Simulation summary

rev-vdW-DF2//r2SCAN+rVV10 gives the reaction O-H* + MoO2Cl2 → O-MoO2Cl* + HCl at a full inhibitor layer of methanesulfonic acid (bound by MeSO3H + OH* → CH3SO3* + H2O; 3.4 per nm²), less one molecule per cell, on OH-terminated amorphous SiO2 (4.1 OH nm⁻²) (1.45 nm² cell) (remark: not checked against measurements; one patch of a glass that a learned potential made; the slab has a lower form) a ΔE_TS (vs. separated reactants) of 0.49 eV, an activation barrier relative to the adsorbed state of 1.08 eV, a reaction energy from the separated reactants to the adsorbed products of 0.48 eV and an energy of the separated products relative to the separated reactants of 0.09 eV.
r2SCAN+rVV10 predicts that the reaction Si-N + H2 → Si-H + H-N of one molecule with one Si-N bond in Si3N4 glass (at one 1.79 Å bond picked for a low transition state, with the attacked Si bonded to 4 N, and the leaving N to 3 Si at angles of 108° and 123° to the bond) (remark: barely checked against measurements; a learned potential made the glass; other bonds change too; probably about 0.2 eV too low, to judge by coupled cluster on molecules) has a reaction barrier measured from the free molecule and the empty glass of 1.50 eV and an energy barrier relative to the most stable pre-reaction complex at the bond of 0.65 eV.
rev-vdW-DF2//r2SCAN+rVV10 predicts that the reaction Ru(EtCp)2 → C14H17Ru* + H* (by C-H scission; Ru(EtCp)2 = bis(ethylcyclopentadienyl)ruthenium) at a full inhibitor layer of hexanethiol (bound by HexSH → C6H13S* + ½ H2; 5.7 per nm²), less one molecule per cell, on clean ruthenium (0001) surface (1.57 nm² cell) (remark: not checked against measurements) has a ΔE_TS (vs. separated reactants) of 1.41 eV, an activation barrier relative to the adsorbed state of 1.91 eV, a transition-state energy difference between the inhibited and uninhibited surfaces (inhibited − uninhibited, each at its best site) of 3.25 eV and a reaction energy from the separated reactants to the adsorbed products of 0.63 eV.